When SrPbTiSnO6 (P4/nmm) is calculated with DFT (LDA) (remark: doubtful: it includes the strain energy of another functional's geometry), the E_f is -2.56 eV/atom.

We ran DFT-PBE on Al4P2AsSb (R3m) and found that its single-crystal elastic constant C13 is 33.96 GPa, its single-crystal elastic constant C33 is 138.3 GPa, its single-crystal elastic constant C44 is 34.09 GPa, its Hill-averaged Poisson ratio is 0.256, its Vickers hardness (empirical model) is 5.921 GPa and its longitudinal sound velocity v_l (polycrystalline) is 6.099 km s⁻¹.